| compound | space group | case | functional | calculated band gap E_g [eV] |
|---|---|---|---|---|
| Mg6AuZn | I4/mmm | (100) surface, 11.4 Å film | DFT (r2SCAN) | 0.00 |
| Au6NiPd(100) surface | I4/mmm, tetragonal | 8.1 Å thin film | hybrid DFT (HSE06) | 0.00 |
| InAg2Zr(110) surface | P4mm, tetragonal | 4.5 Å thin film | hybrid DFT (HSE06) | 0.00 |
| Co2Au10In3Sn | Cm | - | DFT (r2SCAN) | 0.00 |
| TiHf2Se4Te2 | C2/m, monoclinic | 2D sheet, 2 layers thick | r2SCAN+D3(BJ) | 0.00 |
| In4GaTe5 | Immm | (001) surface, 10.8 Å film | DFT (r2SCAN) | 0.00 |
| AlPt3(311) surface | Pm-3m, cubic | 4.7 Å thin film | HISS | 0.00 |
| MgZn4Se5 | I-4 | (100) surface, 9.0 Å film | hybrid DFT (HSE06) | 2.22 |